First-principles data

## Cu2AgSbTe4 in I-42m, No. 121, +1.5% equibiaxial strain in (110), other strain components zero
PBEsol results
remark: without LO-TO splitting
highest phonon wavenumber at q = 0 (without LO–TO splitting): 173 cm^-1

## CsI2 in C2/m, No. 12, shear strain of +4.5% between the [010] and [100] directions
r2SCAN results
remark: without LO-TO splitting
highest phonon wavenumber at q = 0 (without LO–TO splitting): 155 cm^-1